{"formula": "ZrMoPBr", "sg": "Pmm2", "xc": "PBE+D3(BJ)", "volume [Å³/atom]": 18.5}
{"formula": "MgI2O6", "sg": "P21", "xc": "LDA", "hole mass (harmonic mean over directions) [m_e]": 2.136}
{"formula": "ordered Si0.5Ge0.5", "sg": "Pmma, No. 51", "xc": "GW (G₀W₀@PBE)", "theoretical band gap [eV]": 0.78, "expt.": "Si0.5Ge0.5 (alloy, amorphous): optical gap = 1.43 eV (film, hydrogenated a-Si,Ge:H, about 50 at.% Ge, magnetron sputtered, Tauc plot)"}
{"formula": "CoFe", "sg": "C2/m", "xc": "PBE", "net magnetic moment [μB/atom]": 2.16, "expt.": "CoFe (CuZn type, Pm-3m): saturation moment per atom = 2.35 μB (0 K, ordered state)"}
{"formula": "Y2PCl3", "sg": "P4/mmm, No. 123", "case": "+1.5% biaxial strain parallel to (100)", "xc": "LDA", "remark": "doubtful", "density of states within about 0.2 eV of the Fermi level [states/eV per atom]": 0.258}
{"formula": "HfGe2SiO8", "sg": "Cmm2", "xc": "PBE", "theoretical band gap [eV]": 2.31}
{"formula": "KInSn2O6", "sg": "P4/mmm, No. 123", "xc": "PBE+D3(BJ)", "lowest optical phonon at the zone centre (negative if imaginary) [cm⁻¹]": -170.4}
{"formula": "LiAgF2", "sg": "C2/m, No. 12", "xc": "PBEsol", "density [g/cm³]": 5.413, "mean distance to the nearest neighbour [Å]": 2.017, "lattice constant a [Å]": 5.114, "lattice constant b [Å]": 2.951, "lattice constant c [Å]": 6.428, "β of the conventional cell [°]": 104.9}
{"formula": "L12 Ni3Ge", "sg": "Pm-3m, No. 221", "xc": "PBEsol", "Poisson's ratio (Hill average)": 0.305, "longitudinal speed of sound in a polycrystal [km/s]": 6.127, "transverse speed of sound in a polycrystal [km/s]": 3.245, "elastic Debye temperature [K]": 485.8}
{"formula": "Sr2LaNbO6", "sg": "P4/mmm, No. 123", "xc": "WC", "remark": "doubtful: it includes the strain energy of another functional's geometry", "formation energy [eV/atom]": -2.73}
{"formula": "Al2AsSb", "sg": "Pmn21", "case": "-3% uniaxial strain along [010]", "xc": "PBEsol", "remark": "doubtful", "mean electronic relative permittivity": 11.12, "long-wavelength refractive index (mean over directions)": 3.335}
{"formula": "W2SO9", "sg": "Cmmm, No. 65", "case": "1.5 GPa", "xc": "PBE", "volume [Å³/atom]": 13.3}
{"formula": "HgBe2STe2", "sg": "P3m1, No. 156", "xc": "HSE06", "theoretical smallest direct gap [eV]": 0.533}
{"formula": "Th2Cu", "sg": "I4/mcm, No. 140", "case": "using the Th2Au cell parameters", "xc": "PBEsol", "lowest optical phonon at the zone centre (negative if imaginary) [cm⁻¹]": 14.48}
{"formula": "B2 NiAl", "sg": "Pm-3m, No. 221", "xc": "EAM (force field)", "longitudinal speed of sound in a polycrystal [km/s]": 6.338, "transverse speed of sound in a polycrystal [km/s]": 3.285, "elastic Debye temperature [K]": 487.0}
{"formula": "CsScSeTe", "sg": "Fmmm, No. 69", "xc": "PET-OMAD-S (machine-learned potential)", "volume [Å³/atom]": 35.4}